a free-standing (100) film of 6 cation layers cut from polar orthorhombic (Pca21) Hf0.5Zr0.5O2, polar axis c, Hf and Zr in alternate planes, 1×2 cell, bare, doped with 1 Ge for Hf per 51 Å² cell, dopants in the outermost cation layer at the face with the lower vacuum level before doping by LDA on r2SCAN+rVV10 geometries (remark: not checked against measurements; the doped film is only metastable) → solution energy (taking up rutile GeO2 and giving off monoclinic HfO2) -0.388 eV per Ge, change on doping in the vacuum-level step (face with the higher vacuum level before doping minus face with the lower vacuum level before doping) 0.07 eV